DFT results

Formula  Space group  System  Method  Percentage of magnetic-ion-derived states at the poorer edge of the DMFT gap E_g, reported as 0 if E_g is zero or set by a wide band [%]
MnVB4  P6/mmm, No. 191  double counting: fixed, kelvin: 600  PBEsol+DMFT at 600 K with a fixed double counting  0.0
inverse spinel copper(II) ferrite  Imma, No. 74  double counting: following, kelvin: 600  PBEsol+DMFT at 600 K  4
V2SiO4  Fd-3m, No. 227  double counting: following, kelvin: 600  PBEsol+DMFT at 600 K  93
CoTe2  P-3m1  double counting: fixed, kelvin: 600  PBEsol+DMFT at 600 K with a fixed double counting  0.0